Computed values

- Hf2Zr6C3N5 (C2): PBE+rVV10L (remark: doubtful: it includes the strain energy of another functional's geometry) E_mix (ref. HfZr3N4 and HfZr3C4, both I4/mmm) -52.15 meV per atom